Computed values

We ran r2SCAN+rVV10 on Ag_2 on H-terminated Si(100)-(2×1), one H per dimer atom (lowest flat-lying form) and found that its r_min(Ag-Ag) within the cluster is 2.53 Å, its shortest distance to a surface H atom is 1.93 Å, its total Bader charge of the cluster is -0.08 e, its net Hirshfeld spin moment of the cluster is 0.0 μB and its cluster adhesion energy referenced to the unrelaxed gas-phase cluster in its supported shape (positive means bound) is 1.41 eV. We ran DFT-PBEsol on a 5-atom Ag cluster on bare TiN(111), ending in Ti (lowest heaped or upright form) (remark: the slab's magnetism may be an artefact) and found that its r_min(Ag-Ag) within the cluster is 2.76 Å, its shortest distance to a surface Ti atom is 2.67 Å, its total Bader charge of the cluster is -2.31 e, its net Hirshfeld spin moment of the cluster is 0.0 μB and its cluster adhesion energy referenced to the unrelaxed gas-phase cluster in its supported shape (positive means bound) is 9.61 eV. When a 6-atom Ag cluster on Ru(0001), with a full layer of H in fcc hollows (lowest heaped or upright form) is calculated with r2SCAN+rVV10, the r_min(Ag-Ag) within the cluster is 2.69 Å, the shortest distance to a surface H atom is 2.04 Å, the total Bader charge of the cluster is 0.72 e, the net Hirshfeld spin moment of the cluster is 0.0 μB and the cluster adhesion energy referenced to the unrelaxed gas-phase cluster in its supported shape (positive means bound) is 6.12 eV. When Ag_6 on bare Ge(100)-p(2×2) featuring buckled surface dimers, no passivation (lowest flat-lying form) is calculated with r2SCAN+rVV10, the r_min(Ag-Ag) within the cluster is 2.73 Å, the shortest distance to a surface Ge atom is 2.61 Å, the total Bader charge of the cluster is 0.24 e, the net Hirshfeld spin moment of the cluster is 0.0 μB and the cluster adhesion energy referenced to the unrelaxed gas-phase cluster in its supported shape (positive means bound) is 8.08 eV. When Ag_5 cluster on the clean MgO(100) surface (lowest heaped or upright form) is calculated with r2SCAN+rVV10, the r_min(Ag-Ag) within the cluster is 2.67 Å, the shortest distance to a surface O atom is 2.39 Å, the total Bader charge of the cluster is -0.27 e, the net Hirshfeld spin moment of the cluster is 0.9 μB and the cluster adhesion energy referenced to the unrelaxed gas-phase cluster in its supported shape (positive means bound) is 1.97 eV. We ran r2SCAN+rVV10 on Ag cluster with 6 atoms on Pt(111) (lowest heaped or upright form) (remark: the program warned about an electronic state) and found that its r_min(Ag-Ag) within the cluster is 2.66 Å, its shortest distance to a surface Pt atom is 2.68 Å, its total Bader charge of the cluster is 0.94 e, its net Hirshfeld spin moment of the cluster is 0.0 μB and its cluster adhesion energy referenced to the unrelaxed gas-phase cluster in its supported shape (positive means bound) is 9.68 eV. We ran RPBE on a 4-atom Ag cluster on Co(0001) (lowest heaped or upright form) and found that its r_min(Ag-Ag) within the cluster is 2.83 Å, its shortest distance to a surface Co atom is 2.64 Å, its total Bader charge of the cluster is -0.04 e, its net Hirshfeld spin moment of the cluster is 0.1 μB and its cluster adhesion energy referenced to the unrelaxed gas-phase cluster in its supported shape (positive means bound) is 4.77 eV. When a 6-atom Ag cluster on a single sheet of h-BN (lowest flat-lying form) is calculated with r2SCAN+rVV10, the r_min(Ag-Ag) within the cluster is 2.65 Å, the shortest distance to a surface N atom is 3.10 Å, the total Bader charge of the cluster is 0.06 e, the net Hirshfeld spin moment of the cluster is 0.0 μB and the cluster adhesion energy referenced to the unrelaxed gas-phase cluster in its supported shape (positive means bound) is 1.12 eV. When a supported Ag_2 cluster on 1L HfS2 (1T polytype) (lowest flat-lying form) is calculated with r2SCAN+rVV10, the r_min(Ag-Ag) within the cluster is 2.68 Å, the shortest distance to a surface S atom is 2.54 Å, the total Bader charge of the cluster is 0.61 e, the net Hirshfeld spin moment of the cluster is 0.7 μB and the cluster adhesion energy referenced to the unrelaxed gas-phase cluster in its supported shape (positive means bound) is 1.22 eV. We ran r2SCAN+rVV10 on a 3-atom Ag cluster on bare AlN(10-10) (lowest flat-lying form) and found that its r_min(Ag-Ag) within the cluster is 2.68 Å, its shortest distance to a surface N atom is 2.28 Å, its total Bader charge of the cluster is -0.27 e, its net Hirshfeld spin moment of the cluster is 0.5 μB and its cluster adhesion energy referenced to the unrelaxed gas-phase cluster in its supported shape (positive means bound) is 3.95 eV. When a 6-atom Ag cluster on Al(111) (lowest heaped or upright form) is calculated with r2SCAN+rVV10, the r_min(Ag-Ag) within the cluster is 2.69 Å, the shortest distance to a surface Al atom is 2.58 Å, the net Hirshfeld spin moment of the cluster is 0.0 μB and the cluster adhesion energy referenced to the unrelaxed gas-phase cluster in its supported shape (positive means bound) is 7.41 eV. We ran r2SCAN+rVV10 on Ag_2 cluster on the clean TiC(100) surface (lowest flat-lying form) and found that its r_min(Ag-Ag) within the cluster is 2.69 Å, its shortest distance to a surface C atom is 2.16 Å, its total Bader charge of the cluster is 0.09 e, its net Hirshfeld spin moment of the cluster is 0.6 μB and its cluster adhesion energy referenced to the unrelaxed gas-phase cluster in its supported shape (positive means bound) is 2.44 eV.